First-principles data

| compound | space group | case | theory | result | experiment |
|---|---|---|---|---|---|
| α-Ga2O3 | R-3c | (0001) surface, 4.5 Å film | DFT-LDA | calculated smallest direct gap 2.415 eV | bulk Ga2O3 (corundum, R-3c): smallest direct gap = 5.32 eV |
| Pd2B | Pnnm | Au atom occupying a Pd lattice site, 1 in every 16 substituted | r2SCAN meta-GGA | lattice constant a 4.620 Å; lattice constant b 5.259 Å; lattice constant c 3.164 Å; mean distance from the doped site to its 3 nearest neighbours 2.208 Å; change in volume per atom 1.018 % | - |